Compound & Symmetry & Case & Theory & Result \\
\hline
MgHg2Se2Te & Cm & - & DFT-PBEsol & lowest zone-centre optic mode frequency (negative when imaginary) 24.06 cm⁻¹; directionally averaged lattice thermal conductivity κ$_{L}$ at 300 K 1.055 W m⁻¹ K⁻¹; lattice thermal conductivity (κ$_{xx}$ + κ$_{yy}$ + κ$_{zz}$)/3 at 300 K with one isotope per element 1.059 W m⁻¹ K⁻¹ \\
RbNaZn2P2 & P4mm & - & PET-OMat-S (machine-learned potential) & lowest zone-centre optic mode frequency (negative when imaginary) 68.98 cm⁻¹ \\
FeCo$_{2}$PdN & P4/mmm & - & MACE-MPA-0 (machine-learned potential) & lowest zone-centre optic mode frequency (negative when imaginary) 86.32 cm⁻¹ \\
magnesium telluride (MgTe) & F$\bar{4}$3m & +0.8% (001) biaxial strain & DFT-PBEsol & lowest zone-centre optic mode frequency (negative when imaginary) 234.9 cm⁻¹; orientationally averaged electronic relative permittivity ε$_{r}$,∞ 5.585; directionally averaged lattice thermal conductivity κ$_{L}$ at 300 K 11.38 W m⁻¹ K⁻¹; lattice thermal conductivity perpendicular to the c axis at 300 K 11.19 W m⁻¹ K⁻¹; lattice thermal conductivity in the c direction at 300 K 11.76 W m⁻¹ K⁻¹; lattice thermal conductivity (κ$_{xx}$ + κ$_{yy}$ + κ$_{zz}$)/3 at 300 K with one isotope per element 11.74 W m⁻¹ K⁻¹ \\